Computed values

formula & symmetry & system & theory & remark & ΔE$_{f}$ [eV] \\
\hline
Cu$_{2}$CdSnS$_{3}$Se & Cm & neutral S-on-Se antisite defect, 32-atom supercell, elemental reference states & AM05 & doubtful: it includes the strain energy of another functional's geometry & -0.02 \\
Hf3ZrCo4 & R-3m & neutral Co-on-Hf antisite (site 2 of 2), 32-atom cell, from the pure elements & PBEsol & - & 0.97 \\
Mg$_{4}$Zn$_{3}$ & R$\bar{3}$ & neutral Mg vacancy (next to 2 Mg and 6 Zn), 28-atom cell, Zn-rich growth conditions & HSE06 & doubtful: it includes the strain energy of another functional's geometry & -0.05 \\
RhPtAl$_{2}$ & Cmmm & neutral Rh-on-Pt antisite defect, 32-atom supercell, elemental reference states & AM05 & doubtful: it includes the strain energy of another functional's geometry & -0.21 \\
HfFe$_{5}$ & F$\bar{4}$3m & neutral Hf-on-Fe antisite defect (16-fold site), 24-atom cell, Fe-rich growth conditions & N12 & doubtful: it includes the strain energy of another functional's geometry & -0.79 \\
Cu$_{4}$ZnAl$_{3}$ & Pmma & neutral Zn vacancy, 32-atom supercell, elemental reference states & r²SCAN & - & 0.90 \\
Cd$_{2}$SnGeAs$_{4}$ & I$\bar{4}$2m & neutral Cd-on-Sn antisite defect, 32-atom supercell, elemental reference states & r²SCAN & - & 0.71 \\
ordered GaSe$_{0.375}$S$_{0.625}$ & P3m1 & neutral Se-on-S antisite defect (site 3 of 5), 48-atom supercell, elemental reference states & MACE-MPA-0+D3(BJ) (machine-learned potential) & - & 0.21 \\
La$_{2}$NbIr$_{4}$Ge$_{3}$ & P$\bar{4}$m2 & neutral La vacancy, 30-atom supercell, elemental reference states & r2SCAN+SOC & doubtful: it includes the strain energy of another functional's geometry & 4.55 \\
Ga$_{6}$PAs$_{2}$Sb$_{3}$ & P1 & neutral Ga vacancy (site 2 of 6), 24-atom supercell, elemental reference states & WC & doubtful: it includes the strain energy of another functional's geometry & 1.65 \\
K$_{2}$TiWN$_{4}$ & I$\bar{4}$ & neutral N vacancy, 40-atom supercell, elemental reference states & TM & doubtful: it includes the strain energy of another functional's geometry & 2.85 \\
La$_{2}$Ni$_{4}$InGa$_{3}$ & P$\bar{4}$m2 & neutral La self-interstitial, 30-atom supercell, elemental reference states & HSE06 & doubtful: it includes the strain energy of another functional's geometry & 2.38 \\
Sn$_{2}$Pt$_{2}$SSe$_{7}$ & P1 & neutral Se-on-Pt antisite defect (next to 6 Se), 36-atom supercell, elemental reference states & HSE06 & doubtful: it includes the strain energy of another functional's geometry & 2.60 \\
LaYGa$_{2}$Al$_{2}$ & P$\bar{3}$m1 & neutral La self-interstitial, 24-atom supercell, elemental reference states & PET-OMat-S (machine-learned potential) & - & 2.03 \\
InGa$_{2}$N$_{2}$As & Imm2 & neutral Ga vacancy (next to 4 N), 30-atom supercell, elemental reference states & r²SCAN & - & 2.14 \\
HfIrGe & Pnma & neutral Ir vacancy, 24-atom supercell, elemental reference states & HSE06 & doubtful: it includes the strain energy of another functional's geometry & 2.36 \\
Ag3Te & C2/m & neutral Te interstitial, 32-atom cell, Te-rich & HSE06 & doubtful: it includes the strain energy of another functional's geometry & 3.57 \\
TaP (tantalum phosphide) & I4$_{1}$md & neutral Ta self-interstitial, 36-atom cell, Ta-rich growth conditions & r²SCAN & - & 6.83 \\
Pd13Tl9 & P-3m1 & neutral Pd vacancy (site 2 of 4), 44-atom cell, Tl-rich & PBEsol & - & 0.55 \\
TiMo$_{3}$C$_{2}$N$_{2}$ & P$\bar{6}$m2 & neutral Mo vacancy (next to 6 N), 32-atom supercell, elemental reference states & PBEsol & - & 3.92 \\
Sc$_{3}$GaN & Pm$\bar{3}$m & neutral N vacancy, 35-atom supercell, elemental reference states & r²SCAN & - & 5.46 \\
Rh$_{3}$Pt$_{13}$ & Amm2 & neutral Rh vacancy (next to 11 Pt and 1 Rh), 32-atom cell, Rh-rich growth conditions & PBEsol & - & 1.00 \\
Ca$_{2}$MgPt$_{7}$P$_{3}$ & I$\bar{4}$m2 & neutral Pt vacancy (site 2 of 4), 26-atom supercell, elemental reference states & MS-B86bl & doubtful: it includes the strain energy of another functional's geometry & 1.41 \\
LaScNiS$_{3}$ & P2$_{1}$/m & neutral S self-interstitial, 24-atom supercell, elemental reference states & PET-OMat-S (machine-learned potential) & - & 0.52 \\
Ag$_{2}$Cu$_{3}$ & P4$_{2}$/m & neutral Ag vacancy, 30-atom cell, Ag-rich growth conditions & vdW-DF2 & doubtful: it includes the strain energy of another functional's geometry & -0.37 \\
Pd$_{4}$AuAl & C2/m & neutral H in an interstitial position, 36-atom supercell, elemental reference states & r2SCAN-L & doubtful: it includes the strain energy of another functional's geometry & 0.30 \\
CsUAgSe3 & Cmcm & neutral U vacancy, 36-atom cell, from the pure elements & LDA & doubtful: it includes the strain energy of another functional's geometry & 2.43 \\
Ba3SiO & Pnma & neutral Si vacancy, 40-atom cell, from the pure elements & r²SCAN & - & 2.52 \\
TiNb5Mo6 & Immm & neutral Nb vacancy (site 3 of 3), 24-atom cell, from the pure elements & HSE06 & doubtful: it includes the strain energy of another functional's geometry & 5.00 \\
Hf2AlN & R-3m & neutral Hf vacancy, 28-atom cell, from the pure elements & TM & doubtful: it includes the strain energy of another functional's geometry & 3.02 \\
CuMnSnSe$_{4}$ & Imma & neutral Cu vacancy, 28-atom supercell, elemental reference states & HSE06 & doubtful: it includes the strain energy of another functional's geometry & 0.84 \\
Ca$_{5}$NbN$_{4}$F$_{2}$ & Amm2 & neutral Ca vacancy (4-fold site), 36-atom supercell, elemental reference states & LDA & doubtful: it includes the strain energy of another functional's geometry & 1.49 \\